First-principles data

crystal & space group & case & method & remark & result \\
\hline
holmium(III) arsenate & I41/amd & silicon dopant on an arsenic site & r²SCAN with HSE06 band edges & further charges may be stable & emission width at 300 K (electron capture at charge 0) 0.73 eV \\
Mn3ZnC (manganese zinc carbide) & Pm-3m & (111)-oriented surface, top layer Mn3Zn, then C and, on the other side, top layer C, then Mn3Zn & DFT-r2SCAN & - & mean surface energy 2.01 J/m²; mean tensile surface stress averaged over directions 1.2 N/m \\
cubic yttrium(III) oxide & - & nitrogen dopant on an oxygen site & r²SCAN with HSE06 band edges & - & zero phonon line (electron capture at charge 0) 3.19 eV; relaxation energy (electron capture at charge 0) 1.11 eV; mean phonon energy (electron capture at charge 0) 51 meV; lower bound on the Huang Rhys factor (electron capture at charge 0) 21.7; classical barrier to nonradiative capture (electron capture at charge 0) 0.98 eV; emission peak if radiative (electron capture at charge 0) 2.09 eV \\
ReGa3 intermetallic & P42/mnm & - & DFT-r2SCAN & - & formation energy -0.10 eV/atom \\